DFT results

crystal	symmetry	functional	result
Ca-Mg-Sn compound CaMgSn	P4/nmm	DFT-r2SCAN	electrons per atom (filled shells, Sn 5s) 1.7; band centre from the valence band top (filled shells, Sn 5s) -7.50 eV; electrons per atom (filled shells, Sn 5p) 4.5; band centre from the valence band top (filled shells, Sn 5p) -2.12 eV
ZrPdPtZn	F-43m	DFT-r2SCAN	states at Fermi level with spin-orbit coupling 0.54 per eV per atom
Sr-Au-Ga compound SrAu2Ga2	I4/mmm	DFT-r2SCAN	quadrupole coupling size (Ga) 3.60 MHz; highest NQR line (Ga) 1.80 MHz
C15H14ClN3O5	P-1	r2SCAN+rVV10	mean Bader basin volume (C) 9.5 Å³; mean Bader basin volume (H) 5.1 Å³; mean Bader basin volume (O) 16.5 Å³; mean Bader basin volume (N) 11.0 Å³; mean Bader basin volume (Cl) 28.0 Å³